beta-MgMoO4 (space group C2/m, monoclinic) by r2SCAN -> elongation of the equilibrium crystal shape 1.67, equilibrium morphology flatness 1.03, Wulff area ratio A_{hkl}/A_total for the dominant form 74 %, weighted surface energy γ̄ (Wulff shape) 0.37 J/m^2, E_f of a 5 nm nanoparticle -2.459 eV atom⁻¹, sphericity of the equilibrium crystal shape 0.786
tetragonal CeNiSb2 (space group P4/nmm, tetragonal) by r²SCAN+rVV10 -> elongation of the equilibrium crystal shape 1, equilibrium morphology flatness 1.06, Wulff area ratio A_{hkl}/A_total for the dominant form 40 %, weighted surface energy γ̄ (Wulff shape) 1.04 J/m^2, E_f of a 5 nm nanoparticle -0.615 eV atom⁻¹, sphericity of the equilibrium crystal shape 0.95
trigonal Ti6O (space group P-31c, trigonal) by r2SCAN -> elongation of the equilibrium crystal shape 1.02, equilibrium morphology flatness 1, Wulff area ratio A_{hkl}/A_total for the dominant form 38.8 %, weighted surface energy γ̄ (Wulff shape) 2.18 J/m^2, E_f of a 5 nm nanoparticle -0.625 eV atom⁻¹, sphericity of the equilibrium crystal shape 0.95
orthorhombic BiCuS (space group Pnma, orthorhombic) by r²SCAN+rVV10 -> elongation of the equilibrium crystal shape 1, equilibrium morphology flatness 1.049, Wulff area ratio A_{hkl}/A_total for the dominant form 31 %, weighted surface energy γ̄ (Wulff shape) 0.45 J/m^2, E_f of a 5 nm nanoparticle -0.075 eV atom⁻¹, sphericity of the equilibrium crystal shape 0.96
Rb2Cd2TeO6 (space group C2/m) by r2SCAN -> elongation of the equilibrium crystal shape 1.22, equilibrium morphology flatness 1.34, Wulff area ratio A_{hkl}/A_total for the dominant form 35 %, weighted surface energy γ̄ (Wulff shape) 0.51 J/m^2, E_f of a 5 nm nanoparticle -1.400 eV atom⁻¹, sphericity of the equilibrium crystal shape 0.884
orthorhombic Cs2GeTe4 (space group Pnma, orthorhombic) by r²SCAN+rVV10 -> elongation of the equilibrium crystal shape 1.43, equilibrium morphology flatness 1.041, Wulff area ratio A_{hkl}/A_total for the dominant form 40 %, weighted surface energy γ̄ (Wulff shape) 0.30 J/m^2, E_f of a 5 nm nanoparticle -0.631 eV atom⁻¹, sphericity of the equilibrium crystal shape 0.91
tetragonal Cd2SnSiP4 (space group I-4, tetragonal) by r²SCAN+rVV10 -> elongation of the equilibrium crystal shape 1.01, equilibrium morphology flatness 1, Wulff area ratio A_{hkl}/A_total for the dominant form 32 %, weighted surface energy γ̄ (Wulff shape) 0.93 J/m^2, E_f of a 5 nm nanoparticle -0.050 eV atom⁻¹, sphericity of the equilibrium crystal shape 0.96
W2C (space group P-31m) by r2SCAN -> elongation of the equilibrium crystal shape 1.06, equilibrium morphology flatness 1, Wulff area ratio A_{hkl}/A_total for the dominant form 56 %, weighted surface energy γ̄ (Wulff shape) 2.72 J/m^2, E_f of a 5 nm nanoparticle 0.283 eV atom⁻¹, sphericity of the equilibrium crystal shape 0.93
double perovskite Sr2CuTeO6 by r2SCAN -> elongation of the equilibrium crystal shape 1, equilibrium morphology flatness 1.01, weighted surface energy γ̄ (Wulff shape) 1.07 J/m^2, E_f of a 5 nm nanoparticle -1.915 eV atom⁻¹
monoclinic Pt7Ag4 (space group C2/m, monoclinic) by r2SCAN -> elongation of the equilibrium crystal shape 1.11, equilibrium morphology flatness 1.04, Wulff area ratio A_{hkl}/A_total for the dominant form 28 %, weighted surface energy γ̄ (Wulff shape) 1.479 J/m^2, E_f of a 5 nm nanoparticle 0.155 eV atom⁻¹, sphericity of the equilibrium crystal shape 0.93
rhombohedral ordered Zr0.5Ti0.5N (space group R-3m, rhombohedral) by r2SCAN -> elongation of the equilibrium crystal shape 1, equilibrium morphology flatness 1, Wulff area ratio A_{hkl}/A_total for the dominant form 100 %, weighted surface energy γ̄ (Wulff shape) 1.498 J/m^2, E_f of a 5 nm nanoparticle -1.738 eV atom⁻¹, sphericity of the equilibrium crystal shape 0.81
orthorhombic NiTi2O5 (space group Cmcm, orthorhombic) by r2SCAN -> elongation of the equilibrium crystal shape 1.04, equilibrium morphology flatness 1.16, Wulff area ratio A_{hkl}/A_total for the dominant form 46 %, weighted surface energy γ̄ (Wulff shape) 0.851 J/m^2, E_f of a 5 nm nanoparticle -2.679 eV atom⁻¹, sphericity of the equilibrium crystal shape 0.87